DFT results

With RPBE, we obtain for NH2 adsorbed on bare Pd(111) (coverage 0.95 per nm², intact) a shortest bond from adsorbate N to surface Pd of 2.08 Å.